The adsorbed product of the step H2O → OH* + H* (H2O dissociates at a bond to H) on adsorbate-free Ti(0001) (surface coverage 0.84 nm⁻²) was studied in r2SCAN on r2SCAN+rVV10 geometries (remark: the product may have lower forms), where its work function after adsorption equals 4.17 eV.
The Mn–Zn complex (Mn_Ga–Zn_Ga) in gallium mononitride (charge -1, spin 2, about Cs symmetry, nucleus: Ga with 4 N at 1.92 to 1.96 Å, 3.16 Å from the atom with the most spin, mean of 2 alike) was studied in r2SCAN on HSE06 geometries (remark: the isotropic part lacks core polarization; in a test radical the isotropic part was over 25% off the all-electron value), where its isotropic hf interaction constant a of ⁶⁹Ga equals 12.3 MHz and its Ga-69 dipolar hyperfine constant A_dip (A∥ = A_iso + 2A_dip) equals 0.73 MHz.
Within hybrid DFT (HSE06), the Zn–Zn complex (Zn_Al–Zn_Al) in corundum (aluminum(III) oxide) (charge -1, spin 1/2, about C1 symmetry, nucleus: O with 3 Al at 1.82 to 1.95 Å and 1 Zn at 2.15 Å, 2.78 Å from the atom with the most spin) (remark: HSE06, which gave the structure, may spread the hole too far; the sign means little, as η is near 1) is found to have a ¹⁷O quadrupolar coupling constant CQ of 1.46 MHz and an EFG asymmetry parameter η of 0.93.
HCOOH* to HCO* + OH* conversion on a chd-precovered Ru(0001) surface (1.9 chd per nm²) (1.59 nm² cell, chd: 1,3-cyclohexadiene) was studied in harmonic transition-state theory on RPBE//rev-vdW-DF2 (remark: an adsorbed state may be short-lived), where its log10 of the backward rate constant in site⁻¹ s⁻¹ at 300 °C and unit coverages equals 4.7.
Within G0W0@ωB97X-D3(BJ)//ωB97X-D3(BJ), gaseous InH2(tBu) (name: (tert-butyl)dihydridoindium) (remark: not checked against measurements) is found to have an EB of occupied level 8 (numbered from the HOMO, degenerate levels grouped) of 15.7 eV, an EB of occupied level 9 (numbered from the HOMO, degenerate levels grouped) of 17.9 eV, an EB of occupied level 10 (numbered from the HOMO, degenerate levels grouped) of 22.2 eV, an EB of occupied level 11 (numbered from the HOMO, degenerate levels grouped) of 24.1 eV, an EB of occupied level 12 (numbered from the HOMO, degenerate levels grouped) of 24.4 eV and an EB of occupied level 13 (numbered from the HOMO, degenerate levels grouped) of 25.2 eV.
Within RPBE on r2SCAN+rVV10 geometries, a short-circuited Rh(001)/Hf0.5Zr0.5O2(001)/Rh(001) capacitor with the film in the ferroelectric Pca2_1 phase (8-cation-plane slab with ordered cations, fcc Rh epitaxially strained to the slab, atomically abrupt contacts, no domain walls, zero of polarization at cubic fluorite) (remark: the same calculation in HSE06 missed its lab check; the electrode is strained by up to 6.2%; an electrode reconstructed) is found to have an electron Schottky barrier height with polarization pointing away from the interface of 1.92 eV, a conduction-band offset from the electrode Fermi level (P toward the interface) of 2.57 eV, a Schottky barrier for holes ΦBp (P away from the contact) of 2.23 eV and a hole injection barrier at the electrode to which the polarization points of 1.58 eV.
An In atom (bonded to 6 O; 2.03 Å from the defect) at an O vacancy (charge +2; the missing O was bonded to 3 In and 1 Zn; nearest metals In at 2.0 Å, Zn at 2.4 Å, In at 2.5 Å, In at 2.6 Å and Zn at 3.2 Å) in non-crystalline In-Zn oxide of metal composition In:Zn = 2:1 was studied in DFT (r2SCAN) (remark: such values missed their lab check, which had only other elements; a learned potential made the glass), where its ¹¹⁵In C_Q equals -107 MHz and its EFG asymmetry parameter η equals 0.77.
A Ga atom (bonded to 5 O; 3.59 Å from the defect) at an O vacancy with one H 3.6 Å away (charge -1; as H on metal; the missing O was bonded to 2 In, 1 Ga and 1 Zn; the metals nearest to the vacant site are Zn at 1.8 Å, In at 1.8 Å, Zn at 2.5 Å, In at 2.7 Å and In at 3.5 Å) in amorphous In-Ga-Zn oxide (In:Ga:Zn = 4:1:1) was studied in DFT (r2SCAN) (remark: such values missed their lab check; a learned potential made the glass; it may ionize in a larger cell; metals trap two of the electrons, and in HSE06 such forms are almost never as stable as charge +1), where its nuclear quadrupole coupling constant C_Q of ⁷¹Ga equals 15.6 MHz and its EFG asymmetry parameter η equals 0.48.
an extra Mn atom in porous organosilicate glass (SiCOH) with two methyl groups to three Si (charge 0, mean over cells' lowest sites) was studied in DFT (r2SCAN) (remark: not checked against measurements; the glass is a bond-switching model), where its solution energy with respect to elemental bulk Mn equals 2.23 eV and its solution energy with a gas-phase Mn atom as reference equals -0.99 eV.
Within rev-vdW-DF2//r2SCAN+rVV10, the etch step (*N)3Si(NH2) + HF(g) → (*N)2SiF(NH2) + *NH (HF breaking the Si-N back bond) on β-Si3N4(10-10) with 4.5 NH2 and 4.5 NH per nm² (1.32 nm² cell) (remark: r2SCAN+rVV10 missed its lab check on barriers; a higher saddle may lie on the way) is found to have an Ea (from the adsorbed state) of 1.60 eV, an ETS (relative to separated reactants) of 0.76 eV and a backward barrier of 1.24 eV.
An N atom (bonded to 2 C and Zr, and to Hf of the surface) of intact adsorbed ZrCp(NMe2)3 on fluorinated monoclinic HfO2(-111) with a surface F density of 18.3 × 10¹⁴ cm⁻² (surface coverage 0.76 nm⁻²) was studied in PBEsol ΔSCF on r2SCAN+rVV10 geometries (remark: its lab check passed, but had no case like this; the surface is metastable, as it has a lower form; partly dissociated, with a bond stretched by over 18%; a bond of the surface opens), where its N 1s binding energy (referenced to the vacuum level of the adsorbate-free surface, calibrated to one measured line) equals 405.45 eV.
O on P's site next to interstitial H in zinc-blende InP [F-43m] (charge +1, spin 1/2, about C3v symmetry, nucleus: P with 4 In at 2.54 to 2.56 Å, 3.98 Å from the atom with the most spin, mean of 3 alike) was studied in hybrid DFT (HSE06) (remark: this charge is never the stable one; the isotropic part lacks core polarization), where its isotropic ³¹P hyperfine coupling constant equals 62.8 MHz and its anisotropic part of the ³¹P hyperfine tensor, (A∥ − a_iso)/2 equals 17.7 MHz.
A surface Si atom (bonded to Si and 2 Ge, and to Ru of the adsorbate; 0.4 Å below the adsorbate-free surface's top heavy atom) beside intact adsorbed Ru(EtCp)2 on bare Si0.5Ge0.5(100), with buckled dimers (p(2×2)) (coverage 0.82 per nm²) was studied in r2SCAN on r2SCAN+rVV10 geometries (remark: one random arrangement of the alloy; partly dissociated, with a bond stretched by over 18%), where its ground-state QTAIM charge of Si equals 0.26 e and its Bader charge of Si with the core hole (hole charge included) equals -0.63 e.
the AbbA BccB stacking configuration of a parallel GaS bilayer (with -4% biaxial strain applied, stacking notation starts at the bottom, capitals mark anions) was studied in HSE06 on r2SCAN+rVV10 geometries (remark: not checked against measurements), where its valence band edge Ev relative to the upper vacuum level (at fractional position 0.26 along the line from Γ to K) equals -6.815 eV, its wavefunction weight on layer 1 from the bottom at the valence band edge Ev equals 49 %, its wavefunction weight on layer 2 from the bottom at the valence band edge Ev equals 51 %, its EC(K) − E_vac,top equals -3.659 eV, its proportion of the conduction-band-edge state localised in layer 1 from the bottom equals 99 % and its proportion of the conduction-band-edge state localised in layer 2 from the bottom equals 1 %.
The etch step ClF3(g) → Cl (on 2 O) + 3 F (each on 1 Ti) (ClF3 breaking its Cl-F bond) on bare TiO2-terminated tetragonal SrTiO3(001) (1.21 nm^2 surface supercell) was studied in r2SCAN+rVV10, where its zero-point correction to the activation barrier from the adsorbed state equals 0.00 eV, its zero-point vibrational energy correction to the TS energy, with separated reactants as the zero of energy equals 0.02 eV, its ΔZPE of adsorption before reaction equals 0.02 eV and its ΔE_ZPE for the reaction, from isolated reactants to product equals 0.06 eV.
The reaction O-H* + Ge2H6 → O-GeH3* + GeH4 (first ligand exchange; GeH3 = germyl) on α-cristobalite SiO2(101) with 4.9 single silanols per nm² (1.63 nm² cell) was studied in transition-state theory on RPBE//r2SCAN+rVV10 (remark: r2SCAN+rVV10 missed its lab check on barriers), where its log10 of the gas-surface reaction rate per available site (s⁻¹) at a reactant partial pressure of 1 Torr and 100 °C equals -27.9, its log10 of the gas-surface reaction rate per available site (s⁻¹) at a reactant partial pressure of 1 Torr and 200 °C equals -21.8, its log10 of the gas-surface reaction rate per available site (s⁻¹) at a reactant partial pressure of 1 Torr and 300 °C equals -17.8 and its log10 of the gas-surface reaction rate per available site (s⁻¹) at a reactant partial pressure of 1 Torr and 400 °C equals -15.0.